Calculated properties

HSE06 predicts that C23H34O3 in P1, #1 has a computed direct gap E_g^dir of 4.74 eV and a computed electronic band gap E_g with SOC included of 4.71 eV.
r2SCAN predicts that Bi25O38 in P1 has a compression modulus of 41 GPa.